Within Stillinger-Weber (force field), ordered Cd0.2Zn0.8Se0.2Te0.8 (Imm2) is found to have a K_0 of 54 GPa. ZrCu4Mg (F-43m) was studied in DFT-HSE06, where its density of states within about 0.2 eV of the Fermi energy equals 0.337 states/eV per atom, its Hill shear modulus equals 54.95 GPa, its polycrystalline Young's modulus (Hill) equals 141.6 GPa, its elastic constant C11 equals 170.2 GPa, its elastic constant C12 equals 82.63 GPa and its elastic constant C44 equals 63.95 GPa. Within DFT-HSE06, MgLa2SiO6 (R-3) is found to have a calculated bandgap of 5.6 eV. ordered Cd0.5Zn0.5GeAs2 (I-4) (-0.8% strain applied along the [001] axis) was studied in DFT-r2SCAN, where its V/N equals 24 A^3/atom. Ir8Ni (I4/mmm) (+2% biaxial strain in the (110) plane) was studied in DFT-PBEsol, where its V/N equals 14 A^3/atom. Hf2CrMn (Fm-3m) was studied in MACE-MPA-0 (machine-learned potential), where its V/N equals 16 A^3/atom. Y5ScSb6 (C2/m) ((001) biaxial strain, ε = -0.75%) was studied in DFT-PBEsol, where its density of states within about 0.4 eV of the Fermi energy equals 0.177 states/eV per atom, its elastic strain energy equals 0.868 meV atom⁻¹ and its direction-averaged in-plane stress σ_ip (positive for tension) equals -0.687 GPa. CdGa3 (Cmmm) (-1% strain applied along the [010] axis) was studied in BEEF-vdW, where its V/N equals 21 A^3/atom. VClBr3 (Pmn21) was studied in r2SCAN+D3(BJ), where its magnetic moment per atom equals 0.2 μ_B/atom. KTl2TaSe4 (I-42m) was studied in DFT-r2SCAN, where its lowest Γ-point phonon frequency excluding acoustic modes (imaginary reported as negative) equals 28.43 1/cm. CaPdIn6 (P4/mmm) was studied in DFT-r2SCAN, where its density of states within about 0.2 eV of the Fermi energy equals 0.303 states/eV per atom. Within MACE-MPA-0 (machine-learned potential), ordered ZnTe0.5Se0.5 (P-4m2) is found to have a ΔE_f of -0.6 eV/atom. ordered Ba0.25Ca0.75S (Cmmm) (Imma configuration) was studied in vdW-DF3-opt2, where its calculated bandgap equals 2.1 eV. Within DFT-PBEsol, TiVF6 (I4/mmm) is found to have a ΔE_f of -3.2 eV/atom. ScAg5As (P4/mmm) (+2% biaxial strain in the (001) plane) was studied in DFT-HSE06, where its calculated bandgap equals 0.0 eV. AgLi2IrH6 (P-3m1) ((0001) biaxial strain, ε = -0.5%) was studied in vdW-DF2, where its V/N equals 12 A^3/atom.